At the HSE06 level, the (Si_Al–V_N) defect complex in aluminum nitride (charge -3, spin 1/2, about Cs symmetry, nucleus: N with 4 Al at 1.80 to 2.17 Å, 2.97 Å from the atom with the most spin) shows an a_iso(¹⁴N) of 6.96 MHz, a nitrogen-14 anisotropic hyperfine parameter (A∥ − a)/2 of 1.42 MHz, a ¹⁴N NQCC of -0.43 MHz, a η_Q of 0.01, a net unpaired spin inside the atomic Voronoi polyhedron of 0.029 electrons and a net s-electron spin within the atom's projector augmented-wave sphere of 0.003 electrons.

According to r2SCAN+rVV10, the etch step (*Ge)2(*GeH)GeBr + H2O(g) → (*Ge)2GeBr(OH) + *GeH2 (H2O breaking the Ge-Ge dimer bond) on Ge(100)-(2×1), with one H on each dimer atom (1.28 nm² cell) has a zero-point contribution to the activation barrier measured from the adsorbed reactant of -0.03 eV, a ZPE correction to the transition-state energy relative to the separated reactants of 0.03 eV, a zero-point vibrational energy (ZPVE) correction to the pre-reaction adsorption energy of 0.06 eV and a ZPE correction to the reaction energy (separated reactants → product) of -0.01 eV.